Simulation summary

crystal; space group; theory; spin magnetic moment μ_S on the lutetium atom [μ_B]; spin magnetic moment μ_S on the cobalt atom [μ_B]
rhombohedral LuCo3; R-3m; vdW-DF3-opt2; 0.15; 1.47